{"formula": "(111) L12 FeNi3 surface", "case": "slab thickness = 8.1 Å", "xc": "SevenNet-l3i5 (machine-learned potential)", "E_surf [J m⁻²]": 1.9}
{"formula": "(0001) beta-germanium nitride surface", "sg": "No. 176", "case": "slab thickness = 7.8 Å", "xc": "PBE+D3(BJ)", "E_surf [J m⁻²]": 2.2}
{"formula": "(11-20) GeSiCSn surface", "sg": "No. 160", "case": "slab thickness = 5.6 Å", "xc": "BLYP", "remark": "doubtful: it includes the strain energy of another functional's geometry", "E_surf [J m⁻²]": 0.8}
{"formula": "(11-20) 9R lithium metal surface", "sg": "No. 166", "case": "slab thickness = 4.6 Å", "xc": "vdW-DF-cx", "E_surf [J m⁻²]": 0.6}